{"compound": "ferroelectric orthorhombic HfO2", "system": "Co hopping between interstitial positions, path: the lowest for long-range travel along one line, charge +3", "method": "HSE06 hybrid DFT", "remark": "a change of spin could lower the barrier; the supercell may bias an open shell's anisotropy; not checked against measurements", "slope of migration energy vs. tensile biaxial strain in the (001) plane [meV/%]": 68, "slope of the hopping barrier versus tensile strain for uniaxial loading along [100] [meV/%]": 61}